Calculated properties

crystal & symmetry & method & ΔH$_f$ [eV per atom] \\
\hline
NbPt2Ni & I-4m2 & PET-OMat-S (machine-learned potential) & -0.53 \\
STe$_2$ & #69 & rVV10 & 0.15 \\